DFT results

formula	system	theory	remark	result
melt-quenched amorphous InGaZnO$_4$ (quench rate 270 K/ps)	O atom (bonded to 3 In and 1 Zn; 2.96 Å from the defect) at an O vacancy holding two H (charge +2; as one H on metal and a hydroxyl; the missing O was bonded to 2 In and 1 Ga; nearest metals Ga at 1.8 Å, In at 2.4 Å, Zn at 2.9 Å, In at 3.0 Å and In at 3.7 Å)	r²SCAN	not checked against measurements; a learned potential made the glass; without the cell's charged background, about 0.2 eV higher per unit of positive charge; with the core hole its sign may differ	initial-state O 1s binding-energy shift (relative to its element's mean in the defect-free film) 0.63 eV; initial-state O 1s binding-energy shift (relative to the same atom without the defect) 0.20 eV
amorphous SiO$_2$ with 4.1 Si-CH$_3$ groups/nm²	B atom (in BF2; bonded to 2 F, and to C of the surface) of reacted BF3 (split into CH3BF2 (with CH3 from the slab, with no bond to the surface) and F (on Si)), coverage 0.69 per nm²	PBEsol ΔSCF on r2SCAN+rVV10 geometries	its lab check passed, but had no case like this; one small patch, and a learned potential made the glass; other products may be lower	core-level B 1s binding energy (from the vacuum level of the adsorbate-free surface, calibrated to one measured line) 198.52 eV
H/Si(110) at a coverage of one H on every top-layer Si atom	etch step (*Si)(*SiH)SiCl2 → the surface without it + SiCl2(g) (SiCl2 leaving; once the site has reacted with 1 HCl), 1.25 nm² cell	rev-vdW-DF2//r2SCAN+rVV10	not checked against measurements	reaction energy (to the adsorbed products, before desorption) 0.74 eV
polar Pca2₁ HfO$_2$ containing Yb on 6.25% of cation sites together with compensating O-site vacancies on 1.56% of O sites	stress-free, one quasi-random Hf30Yb2O63 cell, uniform polarization reversal with oxygen crossing the cation planes, through Pbcm	r²SCAN	the same calculation in r2SCAN+rVV10 missed its lab check; real films switch at far lower fields	intrinsic coercive field from the path's steepest slope (forward) 19.6 MV/cm; intrinsic coercive field from the path's steepest slope (backward) 19.2 MV/cm
gas-phase electron-impact dissociative ionization GeH$_2$(CO) + e⁻ → H⁺ + GeH(CO) + 2e⁻	-	PBE0-D3(BJ)//ωB97X-D3(BJ)	not checked against measurements	thermochemical threshold energy at 0 K 16.23 eV
GaN	As$_\text{N}$–Ga$_\text{i}$, charge +1	r²SCAN	such values missed their lab check	initial-state N 1s binding-energy shift from the perfect crystal (mean over 2 atoms 2.4 Å from the defect's centre) -0.02 eV; initial-state N 1s binding-energy shift from the perfect crystal (one atom 3.2 Å from the defect's centre) 0.08 eV; initial-state N 1s binding-energy shift from the perfect crystal (one atom 3.5 Å from the defect's centre) 0.57 eV; initial-state N 1s binding-energy shift from the perfect crystal (one atom 3.9 Å from the defect's centre) 0.34 eV; initial-state N 1s binding-energy shift from the perfect crystal (one atom 4.1 Å from the defect's centre) 0.52 eV; initial-state N 1s binding-energy shift from the perfect crystal (one atom 4.5 Å from the defect's centre) 0.39 eV
SrTiO$_3$ crystallized in a perovskite lattice	(111) film at 0% biaxial strain, space group R3c	HSE06 on r2SCAN+rVV10 geometries	not checked against measurements; its symmetry isn't settled	computed band gap 3.51 eV
H/Ru(0001) (1 ML, fcc hollow)	surface Ru atom (bonded to 2 H and 9 Ru, and to O of the adsorbate; level with the adsorbate-free surface's top heavy atom; one of 3 alike) beside reacted HCHO (turned into CH3O (with H from the slab, on Ru)), coverage 0.99 per nm²	PBEsol ΔSCF on r2SCAN+rVV10 geometries	other products may be lower	core-level Ru 3d5/2 binding energy (from the Fermi level, calibrated to one measured line) 279.98 eV; core-level Ru 3d5/2 binding-energy shift (relative to the substrate's own line) -0.01 eV